First-principles data

Crystal & Space group & Functional & Shortest distance between two atoms [Å] \\
\hline
monoclinic AuSn$_2$ & C2/c, no. 15 & r²SCAN & 2.790 \\